Calculated properties

Formula  Space group  Functional  Result
tetragonal MnBi2O6  P42/mnm, no. 136  r2SCAN+U  largest atomic moment 3.66 μB; magnetisation 0.00 T; size of the spin polarisation at Fermi level 0.0 %; lead of parallel spins over the best other order -73 meV per magnetic atom
orthorhombic Lu3SbSe6  Fdd2, no. 43  r2SCAN+rVV10  net moment 0.0 μB per atom
monoclinic ScPS4  C2/m, no. 12  DFT-HSE06  calculated band gap 2.4 eV
monoclinic SnInF7  P21, no. 4  r2SCAN+rVV10  density 5.16 g/cm³; energy above competing phases 9 meV/atom; cohesive energy 4.14 eV/atom